Simulation summary

Compound, Symmetry, Theory, Permittivity at 633 nm (ε1), Permittivity at 633 nm (ε2)
YPd4Zn8, I4/mmm, r2SCAN meta-GGA, -10, 9.2